DFT results

formula, system, method, remark, ΔHr at 298 K [eV]
reaction Cu(hfac)2(g) + 2 [AlI3]2(g) + 4 H2(g) → CuAl2(s) + 2 Al(hfac)I2(g) + 8 HI(g), hfac: hexafluoroacetylacetonate, ωB97M-V with measured sublimation enthalpies and rev-vdW-DF2's formation energy of the solid, this method missed its lab check, 4.39